{"compound": "dissociative electron attachment to gas-phase Rh(PF3)3 producing Rh(PF3)2⁻ and PF3", "method": "ωB97M-V//ωB97X-D3(BJ)", "remark": "not checked against measurements", "thermochemical threshold energy at 0 K [eV]": -1.14}
{"compound": "orthorhombic (Pca2_1) Hf0.5Zr0.5O2(001) ferroelectric capacitor with Pt(110) electrodes at zero bias", "system": "8 cation planes thick, ordered alloy, fcc Pt strained to fit the film, abrupt single-domain model, polarization counted from cubic fluorite", "method": "PBEsol with a finer k-mesh on r2SCAN+rVV10 geometries", "remark": "the same calculation in r2SCAN+rVV10 missed its lab check; the electrode is strained by up to 5.7%; an electrode reconstructed; includes any change in the interface's bonding", "change in the electron barrier on polarization switching (pointing away from the electrode minus toward it) [eV]": -0.46}
{"compound": "dissociation of adsorbed N2H4 to adsorbed NH2NH and H on Ru(0001) with 1.9 preadsorbed acetylacetonate ligands per nm²", "system": "1.59 nm² cell, acac: acetylacetonate", "method": "rev-vdW-DF2", "remark": "this method missed its lab check on clean surfaces' barriers; the barrier may be far too high, as the path may not begin at the reactant's lowest pose; the clean surface's cell may differ in width", "energy of the transition state less that on the clean surface, both relative to the gas [eV]": 0.03}
{"compound": "[BiCl2(OH)(H2O)2]⁰(aq)", "system": "distorted square pyramidal, singlet", "method": "B3LYP-D4/C-PCM with no outer waters", "O-H bond length of the most positive H [Å]": 0.972, "zero-point energy [kJ/mol]": 160.0, "coordination number of Bi": 5}